First-principles data

non-crystalline In–Ga–Zn oxide with [In]:[Ga]:[Zn] = 4:1:1, O atom (neighbours In at 2.10 Å (which has 4 O), In at 2.11 Å (5 O), In at 2.11 Å (5 O); 2.68 Å from the defect) at an O vacancy holding one H (charge -1; as H on metal; the missing O was bonded to 4 In; nearest metals In at 1.8 Å, In at 2.1 Å, In at 2.5 Å, In at 2.5 Å and Ga at 3.4 Å) by LAK on r2SCAN geometries (remark: such values missed their lab check; a learned potential made the glass; it may ionize in a larger cell; metals trap two of the electrons, and in HSE06 such forms are almost never as stable as charge +1) → ¹⁷O quadrupole coupling C_Q (eQV_zz/h) 4.54 MHz, η (EFG) 0.22
non-crystalline In–Ga–Zn oxide with [In]:[Ga]:[Zn] = 3:2:1, O atom (bonded to 1 In, 1 Ga and 1 Zn; 3.43 Å from the defect) at interstitial H (charge -1; as H on metal; nearest metals Ga at 1.5 Å, In at 2.3 Å, Ga at 3.4 Å, Ga at 3.7 Å and Zn at 3.8 Å) by LAK on r2SCAN geometries (remark: such values missed their lab check; a learned potential made the glass; usually not the lowest form at this charge; includes a lasting rearrangement of the glass) → ¹⁷O quadrupole coupling C_Q (eQV_zz/h) 4.70 MHz